Q: What does r²SCAN+U give for 6H hexagonal perovskite Ba$_{3}$Cr$_{2}$MoO$_{9}$?
A: The maximum local magnetic moment is 2.30 Bohr magnetons, the saturation magnetization is 0.00 T and the energy advantage of parallel spin alignment over the best alternative arrangement is -68 meV per magnetic atom.

Task: estimate the r²SCAN+U result for Cr$_{5}$O$_{12}$ [Pbcn].
Answer: maximum local magnetic moment 2.33 Bohr magnetons, saturation magnetization 0.00 T and energy advantage of parallel spin alignment over the best alternative arrangement -12 meV per magnetic atom

Q: What does r²SCAN+U give for NaCoRh2O5 [Cmcm]?
A: The maximum local magnetic moment is 2.51 Bohr magnetons, the saturation magnetization is 0.12 T and the energy advantage of parallel spin alignment over the best alternative arrangement is -13 meV per magnetic atom.

Task: estimate the r2SCAN meta-GGA result for santarosaite (copper(II) metaborate) (remark: the magnetic order is undecided).
Answer: maximum local magnetic moment 0.70 Bohr magnetons, saturation magnetization 0.13 T and energy advantage of parallel spin alignment over the best alternative arrangement -4 meV per magnetic atom